Simulation summary

With DFT (LDA), we obtain for Pt6YB2 [P6/mmm] (lattice parameters set to CaPt6B2 values) a density of states within about 0.2 eV of the Fermi level of 0.291 states/eV per atom.
With OFR2, we obtain for Cu4BaAs2 [Cmmm] (at a pressure of 10 GPa) a density of states within about 0.2 eV of the Fermi level of 0.365 states/eV per atom.
With DFT (LDA), we obtain for VMo3Ta2C3 [P3m1] a density of states within about 0.2 eV of the Fermi level of 0.451 states/eV per atom.
With BEEF-vdW, we obtain for BaLa3 [P4/mmm] a density of states within about 0.2 eV of the Fermi level of 1.637 states/eV per atom, a mean Fermi velocity of 2.660 10⁵ m/s, a shear modulus (Hill average) of 11.17 GPa, a Young's modulus (Hill average) of 28.15 GPa, an elastic constant C11 of 43.22 GPa and an elastic constant C12 of 1.41 GPa.